First-principles data

r2SCAN+rVV10 run on a single In adatom on bare Si(100), with buckled dimers (p(2×2)), unreacted with the surface (remark: this method missed its lab check) finished: binding energy against the free atom (positive if bound) = 2.76 eV